DFT results

| compound | symmetry | system | method | remark | result | observed |
|---|---|---|---|---|---|---|
| Ca2HgBr6 | C2/m | sheet, 1 layer | HSE06+D3(BJ) | doubtful: it includes the strain energy of another functional's geometry | formation energy per atom -1.78 eV/atom | - |
| orthorhombic SiO₂ (silicon(IV) oxide) | Ibam | Cd substituting for Si (site 2 of 2), 16.7% Cd | DD-r2SCANH | doubtful | theoretical largest spacing between adjacent energy levels near the Fermi level 3.935 eV; theoretical highest occupied to lowest unoccupied eigenvalue gap 3.935 eV | undoped SiO2 (quartz, P3121): band gap 9.0 eV (approximate) |
| orthorhombic cesium potassium chloride (CsK₂Cl₃) | Immm | (010)-oriented surface, 6.6 Å film | PET-MAD-S 1.6 (machine-learned potential) | - | surface energy γ 0.11 J/m² | - |
| orthorhombic Mo₄MnB₂Si | Fmmm | neutral B interstitial, 32-atom cell | r²SCAN | not the ground state | density of electronic states g(E) within roughly 0.4 eV on either side of the Fermi level 0.505 states/eV per atom; spin polarization near the Fermi level 13.07 %; total magnetic moment per cell 10.2 Bohr magnetons; max. atomic spin moment ms 2.635 Bohr magnetons | - |
| cubic TiTaNbRh intermetallic | F-43m | (110)-oriented surface, 6.7 Å film | PBEsol | - | vacuum work function 4.49 eV | - |
| monoclinic Nb₃CrFe₈ intermetallic | Cm | - | PBEsol | doubtful | density of electronic states g(E) within roughly 0.4 eV on either side of the Fermi level 1.306 states/eV per atom; spin polarization near the Fermi level -3.98 %; max. atomic spin moment ms 2.330 Bohr magnetons | - |
| monoclinic BeP₂ (beryllium diphosphide) | C2/c | Rh substituting for P (site 1 of 5), 1 in 16 | PBEsol+DMFT | - | largest long-lived d-shell local moment in the paramagnetic state 0.000 Bohr magnetons; instantaneous d-shell moment (maximum over sites) 0.990 Bohr magnetons | - |
| AgAuIn2Te8 | P-1 | - | PBEsol | - | θD from elastic constants 174.7 K | - |
| tetragonal Sc₃ZnAl₂ intermetallic | P4/mmm | (101)-oriented surface, 12.5 Å film | HSE06 | - | theoretical band-gap energy 0.00 eV | - |
| Na3TeH | P63/mmc | Se substituting for Te, 1 in 6 | HSE06 | doubtful: it includes the strain energy of another functional's geometry | substitution energy -0.08 eV | - |
| Sr5InGa5 | P-6m2 | neutral Ga interstitial, 33-atom cell | WC | - | density of electronic states g(E) within roughly 0.4 eV on either side of the Fermi level 0.471 states/eV per atom | - |
| rhombohedral tantalum niobium selenide (TaNb₂Se₃) | R32 | - | rVV10 | - | density of electronic states g(E) within roughly 0.4 eV on either side of the Fermi level 0.796 states/eV per atom | - |
| CoSn4 | I41/acd | (001) surface, 17.3 Å film | r²SCAN | - | vacuum work function 4.50 eV | - |
| monoclinic Be₄SiC₃N₈ | C2 | - | RS-DDH | - | theoretical band-gap energy 5.46 eV | - |
| Cs2RbI3 | Immm | - | r²SCAN | - | formation energy per atom -1.87 eV/atom | - |
| trigonal lead zinc telluride (PbZnTe₂) | P3m1 | - | HSE06+D3 | - | effective mass of electrons 0.12 m_0 | - |
| tetragonal Cu₃AsSe₄ | I-42m | Ge substituting for Cu (site 2 of 2), 1 in 12 | optPBE-vdW | - | density of electronic states g(E) within roughly 0.4 eV on either side of the Fermi level 0.479 states/eV per atom | - |
| Ti3TaGa2C2 | P3m1 | N substituting for C (next to 6 Ti), 1 in 8 | PBEsol | - | substitution energy -2.24 eV | - |
| rhombohedral calcium silver fluoride (CaAgF₃) | R3c | neutral vacancy on the Ca sublattice, 30-atom cell | PBEsol | - | theoretical largest spacing between adjacent energy levels near the Fermi level 1.882 eV; theoretical highest occupied to lowest unoccupied eigenvalue gap 0.142 eV | - |
| Nb2Ir2In | P4/mbm | - | HSE06 | - | density of electronic states g(E) within roughly 0.2 eV on either side of the Fermi level 0.412 states/eV per atom | - |
| orthorhombic manganese cobalt aluminum boride (Mn₂CoAl₂B₂) | Cmmm | (100)-oriented surface, 4.3 Å film | r²SCAN | - | average nearest-neighbour interatomic distance 2.116 Å; film thickness measured between the outermost atomic centers 3.166 Å; shortest interatomic distance d_min 1.758 Å | - |
| rhombohedral CdIn₄Sb₄S | R3m | (11-20)-oriented surface, 9.1 Å film | PBEsol | - | electron affinity χ 3.85 eV | - |
| WMo2Se6 | - | neutral Mo-on-Se antisite (next to 2 Mo and 1 W) in a sheet, 27-atom cell | PBEsol | - | total magnetic moment per cell 2 Bohr magnetons; max. atomic spin moment ms 1.492 Bohr magnetons | - |
| Hf2ZrPd4Si4 | C2/m | neutral Si interstitial, 33-atom cell | HSE06 | - | theoretical highest occupied to lowest unoccupied eigenvalue gap 0.000 eV | - |